interstitial H near SiO2 on the (0001) and (000-1) faces of 4H-SiC (1.6 Å into the amorphous SiO2 from interface 1, the Si face, (0001), of 4H-SiC against SiO2, bonded to 1 O at charge +1, bonded to 1 Si at charge -1) was studied in HSE06 (remark: one site in one model; its depth differs with its charge; this method missed its lab check), where its transition level above valence band of 4H-SiC (+1/-1) equals 2.55 eV, its transition level below conduction band of 4H-SiC (+1/-1) equals 0.59 eV, its transition level above valence band of amorphous SiO2 (+1/-1) equals 4.79 eV and its transition level below conduction band of amorphous SiO2 (+1/-1) equals 2.68 eV.